First-principles data

AlAgCo in P3m1 by SevenNet-0 (machine-learned potential) => isotropic shear modulus μ (Hill approximation) 25.19 GPa, modulus of elasticity (Hill average) 71.00 GPa, stiffness matrix element C11 185.6 GPa, stiffness matrix element C12 121.6 GPa, stiffness matrix element C13 83.79 GPa, stiffness matrix element C33 225.1 GPa
wurtzite InAs in P6<sub>3</sub>mc by PBEsol => isotropic shear modulus μ (Hill approximation) 25.42 GPa, modulus of elasticity (Hill average) 66.18 GPa, stiffness matrix element C11 92.13 GPa, stiffness matrix element C12 41.87 GPa, stiffness matrix element C13 30.87 GPa, stiffness matrix element C33 108.7 GPa; vs lab value: InAs (F-43m): shear modulus 30.5 GPa (isotropic average), Young's modulus 74 GPa
Al<sub>3</sub>GaAs<sub>2</sub>Sb<sub>2</sub> in P3m1 by SevenNet-0 (machine-learned potential) => isotropic shear modulus μ (Hill approximation) 21.04 GPa, modulus of elasticity (Hill average) 55.63 GPa, stiffness matrix element C11 75.80 GPa, stiffness matrix element C12 38.77 GPa, stiffness matrix element C13 35.07 GPa, stiffness matrix element C33 102.4 GPa
PbSnBa<sub>2</sub>O<sub>6</sub> in P4/mmm by MACE-MPA-0 (machine-learned potential) => isotropic shear modulus μ (Hill approximation) 65.27 GPa, modulus of elasticity (Hill average) 164.3 GPa, Poisson's ratio (Voigt–Reuss–Hill average) 0.258, polycrystalline P-wave velocity 5.196 km s⁻¹, v<sub>t</sub> (polycrystal) 2.966 km s⁻¹, Debye temperature from elastic constants 392.8 K